Computed values

[B3LYP-D4/C-PCM] first intermediate in the aqueous oxidation of the Ge-Te bond of GeH2(OH)-TeGeH3 (a cluster model of GeTe) by H2O2, 3 further explicit waters, etchant at 1 mol/L, multistep oxidation; at this point: with the bond whole after the oxidant has split: r(Ge–Te_leaving) = 2.698 Å